interstitial O at the interface between SiO₂ and Si₀.₇₅Ge₀.₂₅(110) strained to the Si lattice, 1.8 Å into the Si0.75Ge0.25 from interface 1, bonded to 2 Si at charge 0, bonded to 2 Si at charge -2 by DFT-HSE06 (remark: one site in one model; shallow levels aren't counted) => thermodynamically stable charge state for all Fermi levels in the Si₀.₇₅Ge₀.₂₅ gap 0.00 e
diamond (C), Re_C defect, charge +1, spin 1, about Td symmetry, nucleus: C with 4 C at 1.53 to 1.55 Å, 4.38 Å from the atom with the most spin, mean of 12 alike by r²SCAN on HSE06 geometries => atomic spin population (Voronoi partitioning) 0.000 electrons
formation of neutral [Hg(C₃H₃O₄)(OH)(H₂O)₂] plus H₂O and H⁺ from the [Hg(C₃H₃O₄)(H₂O)₄]⁺ cation in water, ligand, in any protonation state: malonate by ωB97M-V/SMD//B3LYP-D4 with 12 explicit outer waters plus a DLPNO-CCSD(T) correction found without them (remark: the same calculation in ωB97M-V/SMD missed its lab check; the method's mean absolute error on like measurements is 1.9 log units) => acid dissociation constant (pKa) at 25 °C 1.6
indium gallium oxide (amorphous, 2 In per 1 Ga), In atom (bonded to 4 O; 3.43 Å from the defect) at an O vacancy holding one H (charge -1; as H on metal; the missing O was bonded to 4 In; nearest metals In at 2.0 Å, In at 2.2 Å, In at 2.4 Å, In at 2.6 Å and Ga at 3.4 Å) by HSE06 on r²SCAN geometries (remark: such values missed their lab check, which had only other elements; a learned potential made the glass; it may ionize in a larger cell; metals trap two of the electrons, and in HSE06 such forms are almost never as stable as charge +1; includes a lasting rearrangement of the glass) => indium-115 quadrupolar coupling C_Q -128 MHz